rev-vdW-DF2 predicts that hexagonal ordered W0.5Mo0.5STe in P-6m2 (+0.5% isotropic strain within the (10-10) plane) has a strain energy of 0.101 meV/atom and a half-trace of the in-plane stress tensor (compression negative) of 0.429 GPa.